PbBi4Te7 (space group P-3m1) by r2SCAN+rVV10 → vibrational free energy at 50 K 13 meV atom⁻¹, vibrational free energy at 100 K 3 meV atom⁻¹, vibrational free energy at 200 K -32 meV atom⁻¹, vibrational free energy at 298 K -79 meV atom⁻¹, vibrational free energy at 600 K -268 meV atom⁻¹, vibrational free energy at 1000 K -579 meV atom⁻¹
CuAg2AsO4 (space group P1), mobile electrons by HSE06 + SOC → thermopower S with 1e+18 carriers/cm³ at 600 K -528 μV/K, thermopower S with 1e+19 carriers/cm³ at 600 K -331 μV/K, thermopower S with 1e+20 carriers/cm³ at 600 K -147 μV/K